r2SCAN+rVV10 gives C12H12B2N4 [No. 14] a density-of-states mass of conduction electrons of 5.2 m0, a CB effective density of states at 300 K of 3e+20 cm^-3, an E_CB2 − E_CB1 of 0.00 eV, a hole eff. mass of 15 m0, a m*_DOS,h of 17 m0 and a NV (300 K) of 1.7e+21 cm^-3.

r2SCAN+rVV10 predicts that K2CaZr(C2O4)4·8H2O [I-4] has a density-of-states mass of conduction electrons of 8.5 m0, a CB effective density of states at 300 K of 6.2e+20 cm^-3, an E_CB2 − E_CB1 of 0.41 eV, a hole eff. mass of 6.8 m0, a m*_DOS,h of 16 m0 and a NV (300 K) of 1.7e+21 cm^-3.

r2SCAN+rVV10 predicts that BaCaBr4 [P2/c] has a density-of-states mass of conduction electrons of 0.43 m0, a CB effective density of states at 300 K of 7e+18 cm^-3, an E_CB2 − E_CB1 of 0.17 eV, a hole eff. mass of 3.9 m0, a m*_DOS,h of 7.8 m0 and a NV (300 K) of 5.5e+20 cm^-3.

r2SCAN+rVV10 predicts that Cs4(O2)F3 [No. 15] has a density-of-states mass of conduction electrons of 10 m0, a CB effective density of states at 300 K of 8.2e+20 cm^-3, an energy distance to the next-lowest conduction band with the same spin orientation of 0.00 eV, an energy offset to the CBM of the other spin channel of 2.72 eV, a hole eff. mass of 23 m0 and a m*_DOS,h of 12 m0.

r2SCAN+rVV10 gives Rb3SmTb2Te6 [C2/m] a density-of-states mass of conduction electrons of 1.3 m0, a CB effective density of states at 300 K of 3.8e+19 cm^-3, an E_CB2 − E_CB1 of 0.21 eV, a hole eff. mass of 0.53 m0, a m*_DOS,h of 1.0 m0 and a NV (300 K) of 2.7e+19 cm^-3.

r²SCAN predicts that Tl2Mg2Mo3O12 [P213] has a density-of-states mass of conduction electrons of 16 m0, a CB effective density of states at 300 K of 1.6e+21 cm^-3, an E_CB2 − E_CB1 of 0.00 eV, a hole eff. mass of 13 m0, a m*_DOS,h of 14 m0 and a NV (300 K) of 1.3e+21 cm^-3.

r²SCAN predicts that LaZnAsO [R-3m] has a density-of-states mass of conduction electrons of 0.54 m0, a CB effective density of states at 300 K of 1e+19 cm^-3, an E_CB2 − E_CB1 of 0.01 eV, a hole eff. mass of 0.55 m0, a m*_DOS,h of 1.4 m0 and a NV (300 K) of 4.1e+19 cm^-3.

r2SCAN+U gives RbCoAsF6 [No. 1] a density-of-states mass of conduction electrons of 22 m0, a CB effective density of states at 300 K of 2.6e+21 cm^-3, an energy distance to the next-lowest conduction band with the same spin orientation of 0.19 eV, an energy offset to the CBM of the other spin channel of 0.79 eV, a hole eff. mass of 24 m0 and a m*_DOS,h of 8.1 m0.